DFT results

Task: estimate the r²SCAN+rVV10 shifted to the HSE06 gap result for SrMg<sub>2</sub>I<sub>6</sub> in C2/m.
Answer: onset of direct absorption at 1 per μm 4.45 eV, theoretical onset above band gap 0.13 eV, onset of direct absorption at 10 per μm 5.08 eV, direct absorption at 589 nm 0.00 per μm and efficiency of an ideal solar cell 0.5 μm thick by direct absorption 0.0 %

Q: What does r²SCAN shifted to the HSE06 gap give for NaDyO2 in I41/amd (remark: 4f levels left out)?
A: The onset of direct absorption at 1 per μm is 5.76 eV, the theoretical onset above band gap is 0.02 eV, the onset of direct absorption at 10 per μm is 6.33 eV, the direct absorption at 589 nm is 0.00 per μm and the efficiency of an ideal solar cell 0.5 μm thick by direct absorption is 0.0 %.

Task: estimate the r²SCAN shifted to the HSE06 gap result for CsK2Mg2F7 in I4/mmm.
Answer: onset of direct absorption at 1 per μm 8.88 eV, theoretical onset above band gap 0.22 eV, onset of direct absorption at 10 per μm 10.09 eV, direct absorption at 589 nm 0.00 per μm and efficiency of an ideal solar cell 0.5 μm thick by direct absorption 0.0 %

Task: estimate the r²SCAN+rVV10 shifted to the HSE06 gap result for TiOCl<sub>3</sub> in P2<sub>1</sub>.
Answer: onset of direct absorption at 1 per μm 3.99 eV, theoretical onset above band gap 0.27 eV, onset of direct absorption at 10 per μm 4.34 eV, direct absorption at 589 nm 0.00 per μm and efficiency of an ideal solar cell 0.5 μm thick by direct absorption 0.2 %

Task: estimate the r²SCAN shifted to the HSE06 gap result for KRhO2 in R-3m.
Answer: onset of direct absorption at 1 per μm 3.56 eV, theoretical onset above band gap 0.29 eV, onset of direct absorption at 10 per μm 3.75 eV, direct absorption at 589 nm 0.00 per μm and efficiency of an ideal solar cell 0.5 μm thick by direct absorption 0.9 %

Q: What does r²SCAN+rVV10 shifted to the HSE06 gap give for KNaTl<sub>2</sub>Cl<sub>8</sub> in I-4?
A: The onset of direct absorption at 1 per μm is 3.48 eV, the theoretical onset above band gap is 0.02 eV, the onset of direct absorption at 10 per μm is 3.92 eV, the direct absorption at 589 nm is 0.00 per μm and the efficiency of an ideal solar cell 0.5 μm thick by direct absorption is 1.3 %.

Task: estimate the r²SCAN+rVV10 shifted to the HSE06 gap result for CsRbNa<sub>2</sub>Br<sub>4</sub> in P2/m.
Answer: onset of direct absorption at 1 per μm 5.30 eV, theoretical onset above band gap 0.06 eV, onset of direct absorption at 10 per μm 6.21 eV, direct absorption at 589 nm 0.00 per μm and efficiency of an ideal solar cell 0.5 μm thick by direct absorption 0.0 %

Task: estimate the r²SCAN+rVV10 shifted to the HSE06 gap result for LiHCl<sub>2</sub> in Cm.
Answer: onset of direct absorption at 1 per μm 7.23 eV, theoretical onset above band gap 0.03 eV, onset of direct absorption at 10 per μm 7.63 eV, direct absorption at 589 nm 0.00 per μm and efficiency of an ideal solar cell 0.5 μm thick by direct absorption 0.0 %

Q: What does r²SCAN shifted to the HSE06 gap give for magnesium sulfide in R3m?
A: The onset of direct absorption at 1 per μm is 4.58 eV, the theoretical onset above band gap is 0.06 eV, the onset of direct absorption at 10 per μm is 5.54 eV, the direct absorption at 589 nm is 0.00 per μm and the efficiency of an ideal solar cell 0.5 μm thick by direct absorption is 0.0 %.

Task: estimate the r²SCAN shifted to the HSE06 gap result for CsLiBeH<sub>4</sub> in P2<sub>1</sub>/m.
Answer: onset of direct absorption at 1 per μm 5.55 eV, theoretical onset above band gap 0.31 eV, onset of direct absorption at 10 per μm 5.89 eV, direct absorption at 589 nm 0.00 per μm and efficiency of an ideal solar cell 0.5 μm thick by direct absorption 0.0 %

Task: estimate the r²SCAN+rVV10 shifted to the HSE06 gap result for C<sub>26</sub>H<sub>40</sub>P<sub>2</sub> in P-1.
Answer: onset of direct absorption at 1 per μm 4.50 eV, theoretical onset above band gap 0.03 eV, onset of direct absorption at 10 per μm 4.66 eV, direct absorption at 589 nm 0.00 per μm and efficiency of an ideal solar cell 0.5 μm thick by direct absorption 0.0 %

Task: estimate the r²SCAN shifted to the HSE06 gap result for Na<sub>4</sub>OBr<sub>2</sub> in I4/mmm.
Answer: onset of direct absorption at 1 per μm 3.51 eV, theoretical onset above band gap 0.05 eV, onset of direct absorption at 10 per μm 5.67 eV, direct absorption at 589 nm 0.00 per μm and efficiency of an ideal solar cell 0.5 μm thick by direct absorption 1.2 %

Q: What does r²SCAN shifted to the HSE06 gap give for K2Be(SeO4)2·2H2O in P21/c?
A: The onset of direct absorption at 1 per μm is 6.64 eV, the theoretical onset above band gap is 0.63 eV, the onset of direct absorption at 10 per μm is 7.44 eV, the direct absorption at 589 nm is 0.00 per μm and the efficiency of an ideal solar cell 0.5 μm thick by direct absorption is 0.0 %.

Q: What does r²SCAN+rVV10 shifted to the HSE06 gap give for C<sub>8</sub>H<sub>8</sub>Cu<sub>3</sub>Na<sub>2</sub>O<sub>16</sub> in P-1?
A: The onset of direct absorption at 1 per μm is 3.51 eV, the theoretical onset above band gap is 0.01 eV, the onset of direct absorption at 10 per μm is 3.55 eV, the direct absorption at 589 nm is 0.00 per μm and the efficiency of an ideal solar cell 0.5 μm thick by direct absorption is 0.7 %.

Q: What does r²SCAN shifted to the HSE06 gap give for Na<sub>5</sub>VO<sub>5</sub> in Pbcm?
A: The onset of direct absorption at 1 per μm is 3.70 eV, the theoretical onset above band gap is 0.02 eV, the onset of direct absorption at 10 per μm is 3.80 eV, the direct absorption at 589 nm is 0.00 per μm and the efficiency of an ideal solar cell 0.5 μm thick by direct absorption is 0.6 %.

Q: What does r²SCAN+rVV10 shifted to the HSE06 gap give for CsHg5Cl11 in C2/m?
A: The onset of direct absorption at 1 per μm is 4.32 eV, the theoretical onset above band gap is 0.40 eV, the onset of direct absorption at 10 per μm is 4.98 eV, the direct absorption at 589 nm is 0.00 per μm and the efficiency of an ideal solar cell 0.5 μm thick by direct absorption is 0.0 %.

Q: What does r²SCAN+rVV10 shifted to the HSE06 gap give for r-BN in R3m?
A: The onset of direct absorption at 1 per μm is 6.11 eV, the theoretical onset above band gap is 0.70 eV, the onset of direct absorption at 10 per μm is 6.11 eV, the direct absorption at 589 nm is 0.00 per μm and the efficiency of an ideal solar cell 0.5 μm thick by direct absorption is 0.0 %.

Q: What does r²SCAN+rVV10 shifted to the HSE06 gap give for C<sub>13</sub>H<sub>19</sub>NO<sub>5</sub> in P2<sub>1</sub>?
A: The onset of direct absorption at 1 per μm is 5.87 eV, the theoretical onset above band gap is 0.03 eV, the onset of direct absorption at 10 per μm is 6.31 eV, the direct absorption at 589 nm is 0.00 per μm and the efficiency of an ideal solar cell 0.5 μm thick by direct absorption is 0.0 %.

Q: What does r²SCAN+U shifted to the HSE06 gap give for MnSnVF<sub>6</sub> in P-31c?
A: The onset of direct absorption at 1 per μm is 3.27 eV, the theoretical onset above band gap is 0.35 eV, the onset of direct absorption at 10 per μm is 4.66 eV, the direct absorption at 589 nm is 0.00 per μm and the efficiency of an ideal solar cell 0.5 μm thick by direct absorption is 2.2 %.

Q: What does r²SCAN shifted to the HSE06 gap + SOC give for LaIrF<sub>6</sub> in P-31c?
A: The onset of direct absorption at 1 per μm is 4.32 eV, the theoretical onset above band gap is 0.01 eV, the onset of direct absorption at 10 per μm is 7.29 eV, the direct absorption at 589 nm is 0.00 per μm and the efficiency of an ideal solar cell 0.5 μm thick by direct absorption is 0.0 %.

Q: What does r²SCAN+U shifted to the HSE06 gap give for Ba<sub>2</sub>MnSi<sub>2</sub>O<sub>7</sub> in C2/c?
A: The onset of direct absorption at 1 per μm is 5.71 eV, the theoretical onset above band gap is 1.08 eV, the onset of direct absorption at 10 per μm is 6.79 eV, the direct absorption at 589 nm is 0.00 per μm and the efficiency of an ideal solar cell 0.5 μm thick by direct absorption is 0.0 %.

Task: estimate the r²SCAN+rVV10 shifted to the HSE06 gap result for K₂NaSbCl₆ in P2₁/c.
Answer: onset of direct absorption at 1 per μm 4.27 eV, theoretical onset above band gap 0.09 eV, onset of direct absorption at 10 per μm 4.39 eV, direct absorption at 589 nm 0.00 per μm and efficiency of an ideal solar cell 0.5 μm thick by direct absorption 0.0 %

Task: estimate the r²SCAN+rVV10 shifted to the HSE06 gap result for C4H10N8O8 in P21/c.
Answer: onset of direct absorption at 1 per μm 4.76 eV, theoretical onset above band gap 0.02 eV, onset of direct absorption at 10 per μm 4.90 eV, direct absorption at 589 nm 0.00 per μm and efficiency of an ideal solar cell 0.5 μm thick by direct absorption 0.0 %

Task: estimate the r²SCAN+rVV10 shifted to the HSE06 gap result for Cs<sub>2</sub>CeBr<sub>2</sub>Cl<sub>4</sub> in I4/mmm.
Answer: onset of direct absorption at 1 per μm 3.11 eV, theoretical onset above band gap 0.23 eV, onset of direct absorption at 10 per μm 3.39 eV, direct absorption at 589 nm 0.00 per μm and efficiency of an ideal solar cell 0.5 μm thick by direct absorption 3.2 %

Q: What does r²SCAN shifted to the HSE06 gap give for CsCa(NO<sub>2</sub>)<sub>3</sub> in R3?
A: The onset of direct absorption at 1 per μm is 4.72 eV, the theoretical onset above band gap is 0.06 eV, the onset of direct absorption at 10 per μm is 5.89 eV, the direct absorption at 589 nm is 0.00 per μm and the efficiency of an ideal solar cell 0.5 μm thick by direct absorption is 0.0 %.

Q: What does r²SCAN+rVV10 shifted to the HSE06 gap give for Tl(H<sub>2</sub>)(SH) in Pmc2<sub>1</sub>?
A: The onset of direct absorption at 1 per μm is 3.20 eV, the theoretical onset above band gap is 0.44 eV, the onset of direct absorption at 10 per μm is 3.59 eV, the direct absorption at 589 nm is 0.00 per μm and the efficiency of an ideal solar cell 0.5 μm thick by direct absorption is 2.4 %.

Q: What does r²SCAN shifted to the HSE06 gap give for CaTeF6 in C2/m?
A: The onset of direct absorption at 1 per μm is 5.76 eV, the theoretical onset above band gap is 0.02 eV, the onset of direct absorption at 10 per μm is 5.85 eV, the direct absorption at 589 nm is 0.00 per μm and the efficiency of an ideal solar cell 0.5 μm thick by direct absorption is 0.0 %.

Q: What does r²SCAN+U shifted to the HSE06 gap give for USnCl<sub>6</sub> in P-31c?
A: The onset of direct absorption at 1 per μm is 2.84 eV, the theoretical onset above band gap is 0.23 eV, the onset of direct absorption at 10 per μm is 3.59 eV, the direct absorption at 589 nm is 0.00 per μm and the efficiency of an ideal solar cell 0.5 μm thick by direct absorption is 5.5 %.

Task: estimate the r²SCAN shifted to the HSE06 gap result for LaMoO<sub>5</sub> in P2<sub>1</sub>/c.
Answer: onset of direct absorption at 1 per μm 3.89 eV, theoretical onset above band gap 0.16 eV, onset of direct absorption at 10 per μm 5.59 eV, direct absorption at 589 nm 0.00 per μm and efficiency of an ideal solar cell 0.5 μm thick by direct absorption 0.1 %

Task: estimate the r²SCAN shifted to the HSE06 gap result for calcium thiocyanate in C2/c.
Answer: onset of direct absorption at 1 per μm 4.87 eV, theoretical onset above band gap 0.27 eV, onset of direct absorption at 10 per μm 5.22 eV, direct absorption at 589 nm 0.00 per μm and efficiency of an ideal solar cell 0.5 μm thick by direct absorption 0.0 %

Q: What does r²SCAN+rVV10 shifted to the HSE06 gap give for C<sub>8</sub>H<sub>16</sub>MnN<sub>8</sub>O<sub>6</sub> in P2<sub>1</sub>/c?
A: The onset of direct absorption at 1 per μm is 5.28 eV, the theoretical onset above band gap is 1.23 eV, the onset of direct absorption at 10 per μm is 5.31 eV, the direct absorption at 589 nm is 0.00 per μm and the efficiency of an ideal solar cell 0.5 μm thick by direct absorption is 0.0 %.

Task: estimate the r²SCAN+rVV10 shifted to the HSE06 gap result for Y(OH)<sub>2</sub>I in P2<sub>1</sub>/m.
Answer: onset of direct absorption at 1 per μm 4.17 eV, theoretical onset above band gap 0.56 eV, onset of direct absorption at 10 per μm 4.91 eV, direct absorption at 589 nm 0.00 per μm and efficiency of an ideal solar cell 0.5 μm thick by direct absorption 0.1 %